When Bi₅AgTe₂(11-20) [R3m, No. 160] is calculated with r2SCAN+rVV10, the WF is 4.27 eV.
When Cu₂BaKSb₂(100) [Pnnm, No. 58] is calculated with r2SCAN+rVV10, the WF is 3.94 eV.
We ran r²SCAN on the (10-11) surface of VB3 [R-3m] and found that its WF is 5.66 eV.
When ordered Y₂In₀.₅Al₀.₅Si₂(130) [P4/m, No. 83] is calculated with r²SCAN, the WF is 3.51 eV.
We ran r²SCAN on the (111) surface of MgAuZn [P4/nmm] and found that its WF is 4.14 eV.
We ran r²SCAN on K₂GeH₂(1-10) [P-1, No. 2] and found that its WF is 2.26 eV.
When BePt₅Si₂(103) [P4/nmm, No. 129] is calculated with r²SCAN, the WF is 5.06 eV.
We ran r2SCAN+rVV10 on the (100) surface of TaRu3C [Pm-3m] and found that its WF is 4.28 eV.
We ran r²SCAN on the (103) surface of CaRh2As2 [I4/mmm] and found that its WF is 3.97 eV.
We ran r²SCAN on W₃V(310) [Pm-3n, No. 223] and found that its WF is 4.38 eV.
When VO₂(201) [C2/m, No. 12] is calculated with r²SCAN, the WF is 5.84 eV. As measured, VO2 (P21/c) has a work function of 4.81 eV.
We ran r²SCAN on Nb₅Se₄(310) [I4/m, No. 87] and found that its WF is 3.89 eV.
When Bi₄AsO₄Te(201) [Cmmm, No. 65] is calculated with r²SCAN, the WF is 4.43 eV.
We ran r²SCAN on rocksalt ThN(100) and found that its WF is 2.24 eV. In the lab, ThN (Fm-3m) shows a work function of 3.1 eV.
We ran r²SCAN on Mo₂Ti₂C₃(10-17) [R-3m, No. 166] and found that its WF is 4.19 eV.
When the (110) surface of Ta2MoFe [Fm-3m] is calculated with r²SCAN, the WF is 4.74 eV.
We ran r²SCAN on SnPd₂Ca₂(11-1) [C2/c, No. 15] and found that its WF is 3.32 eV.
We ran r²SCAN on the (001) surface of ScCo2In [Pmma] and found that its WF is 4.30 eV.
When the (102) surface of NbO2 [I41/amd] is calculated with r²SCAN, the WF is 3.14 eV.
When NiCo(02-21) [R-3m, No. 166] is calculated with r²SCAN, the WF is 4.70 eV.
When the (312) surface of Nb12RhGe3 [Fm-3] is calculated with r²SCAN, the WF is 3.89 eV.
We ran r²SCAN on AlMnSi(110) [I4mm, No. 107] (no spin) and found that its WF is 4.30 eV.
We ran r²SCAN on CsCl-type AlIr(210) and found that its WF is 4.59 eV.
When the (101) surface of Nb6Si5 [Ibam] is calculated with r²SCAN, the WF is 4.09 eV.